Within RPBE//rev-vdW-DF2, the elementary step SiHCl₃* → SiHCl₂* + Cl* on the Si termination of Mo₃Si(110) at 7.4 nm⁻² Br precoverage (1.35 nm² cell) (remark: not checked against measurements; an adsorbed state may be short-lived) is found to have a ΔEr (each adsorbed species calculated separately) of 3.12 eV.